Calculated properties

Formula; Symmetry; Case; Method; Remark; Formation enthalpy [eV per atom]; expt.
WMoN2; Amm2; -; DFT-PBE; -; -0.22; -
BaSrHg10; #191; -; PET-OMAD-S (machine-learned potential); -; -0.29; -
Co3In2; #166; -; PET-OMat-S (machine-learned potential); -; 0.11; -
TaNb3As2P2; #25; -; DFT-PBEsol; -; -0.89; -
GaIn3As2Sb2; P3m1; -; SevenNet-0 (machine-learned potential); -; -0.16; -
ZrGe2SiO8; #38; -; SevenNet-l3i5 (machine-learned potential); -; -2.14; -
Au2Ga2SSe3; #156; -; PBE+D3(BJ); -; -0.14; -
YSc2In2N5; #63; -; DFT-PBEsol; -; -1.09; -
AuSbSe2; #156; -; AM05; -; 0.19; -
CdHgZnTe3; #156; -; PET-OMat-S (machine-learned potential); -; -0.35; -
Sn4PtS10; #164; -; rev-vdW-DF2; -; -0.50; -
Al2PAs; #160; -; PET-OMat-S (machine-learned potential); -; -0.55; -
Hf3Ti5N8; #10; -; PET-OMat-S (machine-learned potential); -; -1.78; -
hexagonal TaB2; -; -; DFT-r2SCAN; -; -0.66; formation enthalpy = -50.2 kcal/mol
CrOCl; -; sheet; DFT-PBE; doubtful: it includes the strain energy of another functional's geometry; -1.59; -
Ge3HfTi2O9; #99; -; DFT-PBE; -; -2.20; -
SnGe3HfSiAs8; #6; -; WC; doubtful: it includes the strain energy of another functional's geometry; 0.13; -
Sr2InSbO6; P4/mmm; -; MACE-MPA-0+D3(BJ) (machine-learned potential); -; -2.32; -
In6NAs5; #156; -; MACE-MPA-0 (machine-learned potential); -; -0.09; -
GeInSb3Te7; P3m1; -; DFT-PBEsol; doubtful: it includes the strain energy of another functional's geometry; -0.16; -
HfZr2VN4; #25; moments aligned ferromagnetically; DFT-PBE; -; -1.53; -
Pb2SbAsTe5; #156; -; optB88-vdW; -; -0.21; -
Li3Mn8O16; #115; -; PBE+U; -; -1.99; -
PbMgSeTe; #160; -; DFT-PBE; doubtful: it includes the strain energy of another functional's geometry; -0.70; -
ThZnSe3; Cmcm; -; SevenNet-l3i5 (machine-learned potential); -; -1.22; -
Hf3Zr2N5; #139; -; DFT-r2SCAN; doubtful: it includes the strain energy of another functional's geometry; -1.98; -
ZrTiN; #31; -; PET-OMat-S (machine-learned potential); -; -1.28; -
Co2CS; #31; -; PET-OMat-S (machine-learned potential); -; 0.09; -
Sr2HfSnO6; #87; -; DFT-r2SCAN; -; -3.14; -
Cd2SeTe; #156; -; DFT-PBE; -; -0.52; -
GaIn3P4; Cm; -; DFT-PBEsol; -; -0.24; -
NaAg3I4; P-43m; -; vdW-DF-C09; -; -0.70; -